According to a fit to the RPA's screening (on r²SCAN's bands), kyanite (Al2SiO5) has a screening wave vector of 1.49 Å⁻¹. At the a fit to the RPA's screening (on r²SCAN's bands) level, beta-AlF3 shows a screening wave vector of 1.46 Å⁻¹. At the a fit to the RPA's screening (on r²SCAN's bands) level, Al3AsSe3 [Cm] shows a screening wave vector of 1.18 Å⁻¹. According to a fit to the RPA's screening (on r²SCAN's bands), SrSiTeO6 [P312] has a screening wave vector of 1.43 Å⁻¹. According to a fit to the RPA's screening (on r²SCAN's bands), Y2MgTe4 [Fd-3m] has a screening wave vector of 1.14 Å⁻¹. At the a fit to the RPA's screening (on r²SCAN's bands) level, TlSbF6 [R-3] shows a screening wave vector of 1.36 Å⁻¹. According to a fit to the RPA's screening (on r²SCAN's bands), alpha-Bi2O3 has a screening wave vector of 1.30 Å⁻¹. At the a fit to the RPA's screening (on r²SCAN's bands) level, Zn2AlO2N [Cmc21] shows a screening wave vector of 1.41 Å⁻¹. According to a fit to the RPA's screening (on r²SCAN's bands), KNb3O8 [Cmcm] has a screening wave vector of 1.32 Å⁻¹. According to a fit to the RPA's screening (on r²SCAN's bands), wolframite-type MgWO4 [P2/c] has a screening wave vector of 1.44 Å⁻¹. At the a fit to the RPA's screening (on r²SCAN's bands) level, Tl3NbS4 [I-43m] shows a screening wave vector of 1.19 Å⁻¹. According to a fit to the RPA's screening (on r²SCAN's bands), MgHgZn2Se4 [I-42m] has a screening wave vector of 1.18 Å⁻¹. According to a fit to the RPA's screening (on r²SCAN's bands), AsSe2 [C2] has a screening wave vector of 1.16 Å⁻¹. According to a fit to the RPA's screening (on r²SCAN's bands), LaNb7O12 [P21/c] has a screening wave vector of 1.40 Å⁻¹. According to a fit to the RPA's screening (on r²SCAN's bands), AgAlSiTe4 [I-4] has a screening wave vector of 1.16 Å⁻¹. According to a fit to the RPA's screening (on r²SCAN's bands), Cu2ZnSiTe3S [Cm] has a screening wave vector of 1.21 Å⁻¹. At the a fit to the RPA's screening (on r²SCAN's bands) level, Pb2Lu2O7 [Fd-3m] shows a screening wave vector of 1.39 Å⁻¹. According to a fit to the RPA's screening (on r²SCAN's bands), La2Zn2O5 [Pnma] has a screening wave vector of 1.42 Å⁻¹. According to a fit to the RPA's screening (on r²SCAN's bands), LiAgGa2Te4 [I-4] has a screening wave vector of 1.13 Å⁻¹. At the a fit to the RPA's screening (on r²SCAN's bands) level, Cs2SiAs2 [Ibam] shows a screening wave vector of 1.11 Å⁻¹. At the a fit to the RPA's screening (on r²SCAN's bands) level, Tl3VS4 [I-43m] shows a screening wave vector of 1.19 Å⁻¹. According to a fit to the RPA's screening (on r²SCAN's bands), Cu2CdSnTe3S [Cm] has a screening wave vector of 1.17 Å⁻¹. According to a fit to the RPA's screening (on r²SCAN's bands), ilmenite-type MgGeO3 [R-3] has a screening wave vector of 1.49 Å⁻¹. According to a fit to the RPA's screening (on r²SCAN's bands), BiZn2VO6 [P-1] has a screening wave vector of 1.37 Å⁻¹. According to a fit to the RPA's screening (on r²SCAN's bands), Ga2GeSe [I-42d] has a screening wave vector of 1.17 Å⁻¹. According to a fit to the RPA's screening (on r²SCAN's bands), Ge2TeS2 [Cc] has a screening wave vector of 1.09 Å⁻¹. At the a fit to the RPA's screening (on r²SCAN's bands) level, scheelite-type YVO4 [I41/a] shows a screening wave vector of 1.46 Å⁻¹. According to a fit to the RPA's screening (on r²SCAN's bands), chalcopyrite CuAlTe2 has a screening wave vector of 1.18 Å⁻¹. At the a fit to the RPA's screening (on r²SCAN's bands) level, tetragonal SrMoO4 shows a screening wave vector of 1.39 Å⁻¹. At the a fit to the RPA's screening (on r²SCAN's bands) level, BaSe3 [P-421m] shows a screening wave vector of 1.23 Å⁻¹. At the a fit to the RPA's screening (on r²SCAN's bands) level, Sc2SeO6 [P212121] shows a screening wave vector of 1.44 Å⁻¹. At the a fit to the RPA's screening (on r²SCAN's bands) level, C4N6 [Cmce] shows a screening wave vector of 1.32 Å⁻¹.